non-crystalline Ge11Sb10Te65Se14 (at.%) by r2SCAN with HSE06's shift (remark: a learned potential made the glass) → optical constant n at 1550 nm 4.269
non-crystalline Ge36Te64 (at.%) by r2SCAN with HSE06's shift (remark: a learned potential made the glass) → optical constant n at 1550 nm 4.571
amorphous Si11Te57S32 by r2SCAN with HSE06's shift (remark: a learned potential made the glass) → optical constant n at 1550 nm 3.864
non-crystalline Ga19Te81 (at.%) by r2SCAN with HSE06's shift (remark: a learned potential made the glass) → optical constant n at 1550 nm 4.334
amorphous As19Se81 by r2SCAN with HSE06's shift (remark: a learned potential made the glass) → optical constant n at 1550 nm 2.748
non-crystalline In7Ge29Sb23Te41 (at.%) by r2SCAN with HSE06's shift (remark: a learned potential made the glass) → optical constant n at 1550 nm 5.016
non-crystalline Si33As9Te58 (at.%) by r2SCAN with HSE06's shift (remark: a learned potential made the glass) → optical constant n at 1550 nm 3.056
non-crystalline Ge36As15Se44S5 (at.%) by r2SCAN with HSE06's shift (remark: a learned potential made the glass) → optical constant n at 1550 nm 3.133
amorphous Sb40Se50Te10 by r2SCAN with HSE06's shift (remark: a learned potential made the glass) → optical constant n at 1550 nm 3.497
non-crystalline Ge35Te65 (at.%) by r2SCAN with HSE06's shift (remark: a learned potential made the glass) → optical constant n at 1550 nm 4.649
non-crystalline Ge16Te22Se62 (at.%) by r2SCAN with HSE06's shift (remark: a learned potential made the glass) → optical constant n at 1550 nm 2.894
amorphous Ge40Si13Te36Se11 by r2SCAN with HSE06's shift (remark: a learned potential made the glass) → optical constant n at 1550 nm 4.079
non-crystalline Ge17Te30S53 (at.%) by r2SCAN with HSE06's shift (remark: a learned potential made the glass) → optical constant n at 1550 nm 2.720
non-crystalline Ge30Si34S36 (at.%) by r2SCAN with HSE06's shift (remark: a learned potential made the glass) → optical constant n at 1550 nm 3.078
amorphous Ge44As24Se32 by r2SCAN with HSE06's shift (remark: a learned potential made the glass) → optical constant n at 1550 nm 3.856
non-crystalline As17Sb11Te43Se29 (at.%) by r2SCAN with HSE06's shift (remark: a learned potential made the glass) → optical constant n at 1550 nm 4.202